First-principles data

| crystal | space group | case | theory | remark | result |
|---|---|---|---|---|---|
| ordered PbSe0.5Te0.5 | R-3m | (0001) in-plane biaxial strain of +3%, no out-of-plane cell relaxation | optB88-vdW | - | energy relative to the unstrained structure 16.27 meV per atom; mean biaxial stress (tension positive) 2.408 GPa |
| ordered Hg0.375Zn0.625S0.625Se0.375 | P3m1 | (0001)-plane biaxial strain: -2.4% | GGA-PBEsol | - | energy relative to the unstrained structure 8.833 meV per atom; mean biaxial stress (tension positive) -2.680 GPa |
| K2TaNbO6 | Imm2 | -1% biaxial strain in the (010) plane | MACE-MPA-0 (machine-learned potential) | doubtful: the cell's symmetry or starting geometry may have kept it from a lower structure | energy relative to the unstrained structure 1.676 meV per atom; mean biaxial stress (tension positive) -2.098 GPa |
| Zn2SiGeSe6 | R3 | -0.75% uniaxial strain along [0001] | r2SCAN+D3(BJ) | - | energy relative to the unstrained structure 0.142 meV per atom; tension-positive uniaxial stress -0.276 GPa |
| In3GaN2As2 | Cm | +1% biaxial strain in the (010) plane | PET-MAD-S 1.6+D3(BJ) (machine-learned potential) | - | energy relative to the unstrained structure 2.187 meV per atom; mean biaxial stress (tension positive) 1.738 GPa |
| KCdSbCl6 | P312 | -3% biaxial strain in the (0001) plane, other dimensions held | r²SCAN | - | energy relative to the unstrained structure 9.791 meV per atom; mean biaxial stress (tension positive) -1.808 GPa |
| Ag2HgGeS4 | I-42m | (001)-plane biaxial strain: -3% | DFT-LDA | - | energy relative to the unstrained structure 7.288 meV per atom; mean biaxial stress (tension positive) -1.825 GPa |
| BeHgS2 | Cm | (001) in-plane biaxial strain of +1.5%, no out-of-plane cell relaxation | GGA-PBEsol | - | energy relative to the unstrained structure 4.092 meV per atom; mean biaxial stress (tension positive) 2.249 GPa |